Computed values

Mg2PdAu3Zn10 (Cm, monoclinic); PBEsol (remark: doubtful); mixing energy relative to MgPd2Zn5 and MgAu2Zn5 in the Immm structure: 3.407 meV atom⁻¹